| crystal | system | method | remark | isotropic ²⁹Si hyperfine coupling a [MHz] | axial ²⁹Si hyperfine coupling b (A∥ = a + 2b) [MHz] |
|---|---|---|---|---|---|
| silicon | Au_Si–C_Si, charge -1, spin 1, about C3v symmetry, nucleus: Si with 4 Si at 2.36 Å, 6.22 Å from the atom with the most spin, mean of 3 alike | HSE06 | the isotropic part lacks core polarization | -6.88 | -1.22 |